First-principles data

Ta3VC2As2 [P3m1] was studied in r2SCAN, where its EFG tensor eigenvalue Vzz for V equals 1.09 ×10²¹ V/m², its V quadrupolar asymmetry parameter ηQ equals 0.00, its modulus of the vanadium nuclear quadrupole coupling e²Qq/h equals 1.37 MHz and its highest pure quadrupole resonance frequency of vanadium equals 0.295 MHz.
Within r2SCAN, Y3MgAgAu2Al2 [Amm2] is found to have a formation energy of -0.69 eV/atom.
Within r2SCAN, ScZrCo4 [F-43m] is found to have an unscreened intraband plasma energy of 3.50 eV, a lowest volume plasmon energy Ep of 9.73 eV, a plasmonic quality factor −ε1/ε2 at 633 nm of 0.09, a solar energy absorption of an opaque layer of 38 %, a visible light transmittance of a 10 nm film of 16 % and a mean interband ε″ (800–2500 nm) of 47.
Within r2SCAN, YFeCoSi2 [I-4m2] is found to have an average Bader charge of Y of 1.73 e, an average Bader charge of Fe of -0.50 e, an average Bader charge of Co of -0.68 e and an average Bader charge of Si of -0.28 e.
Within r²SCAN+U, Ti11O14 [P-1] is found to have a NN Ti–O separation of 2.03 Å.
Within r²SCAN+rVV10, PbGa2I2Br2 [C2/m] is found to have a NN Ga–Br separation of 2.90 Å, a NN Pb–Br separation of 3.00 Å and a NN Pb–I separation of 3.22 Å.
Within r²SCAN+rVV10, NbOI2Br [C2] is found to have a VB1–VB2 splitting of 0.05 eV.
SrMgCu2Zn2 [P-3m1] was studied in r2SCAN, where its ε″ (interband, 3 eV) equals 11 and its ε″ (interband, 5 eV) equals 3.7.
Within r²SCAN+U, CaFeV(P2O7)2 [P1] is found to have an elastic modulus c24 of 7.3 GPa, an elastic modulus c25 of -10.3 GPa, an elastic modulus c26 of 9.8 GPa, an elastic modulus c34 of 2.5 GPa, an elastic modulus c35 of 16.0 GPa and an elastic modulus c36 of 12.6 GPa.
CsAu(SO4)2 [P21/c] was studied in r2SCAN, where its average Bader charge of Cs equals 0.94 e, its average Bader charge of Au equals 1.34 e, its average Bader charge of S equals 4.00 e and its average Bader charge of O equals -1.29 e.
Within r2SCAN, Cu6MnTaSe8 [F-43m] is found to have an electron DOS effective mass of 6.2 m_0, an effective conduction band density of states (300 K) of 3.9e+20 per cm³, a separation between the lowest conduction band and the next one of the same spin of 0.00 eV, a mh* of 1.1 m_0, a hole density-of-states effective mass of 3.0 m_0 and an effective density of states for holes at T = 300 K of 1.3e+20 per cm³.
Within r2SCAN, SrBiNbO6 [P-31c] is found to have a VB1–VB2 splitting of 0.00 eV.
TiV2Si6 [C222] was studied in r2SCAN, where its formation energy equals -0.48 eV/atom.
Within r2SCAN, Pd5Pt6In [Immm] is found to have an ε″ (interband, 3 eV) of 11 and an ε″ (interband, 5 eV) of 4.5.
Within r2SCAN, Nb5Rh4Zn [P4/mmm] is found to have a N(EF) of 0.75 per eV per atom.
Within r²SCAN+rVV10, K5AgO2Se [P4/mmm] is found to have a NN Ag–O separation of 2.00 Å, a NN K–O separation of 2.58 Å and a NN K–Se separation of 3.45 Å.